Compound; Symmetry; Case; Method; Remark; Result
PtPd2Te6; R-3; (10-11) surface, 11.3 Å film; r2SCAN meta-GGA; -; "avg. NN distance rNN 2.631 Å; film thickness (nucleus to nucleus) 10.01 Å; minimum nearest-neighbour distance 2.586 Å"
Zr2CoGe; P21/m; -; TM; doubtful: it includes the strain energy of another functional's geometry; formation enthalpy -0.66 eV per atom
tetragonal silver indium telluride; I-42d; substitutional Fe impurity at the In site, 1 out of 10; GGA-PBEsol; -; energy of substitution 1.56 eV
monoclinic HfZrO; P2/m; -; MACE-MPA-0 (machine-learned potential); -; incompressibility 187 GPa